Calculated properties

Compound  Space group  Method  States at the Fermi level per eV per atom of its element (Rh 4d)  States at the Fermi level per eV per atom of its element (Al 3p)
AlRh2Mg  Fm-3m  r2SCAN  0.34  0.20